[HSE] Hf on In's site near the interface of amorphous HfO2 on amorphous In2O3, 3.0 Å into the amorphous In2O3 from interface 1 (remark: one site in one model; shallow levels aren't counted; includes a wider rearrangement of the stack): preferred charge state for a Fermi level at the valence band top of amorphous In2O3 = 3 e, q at EF = E_CBM of amorphous In2O3 = 1 e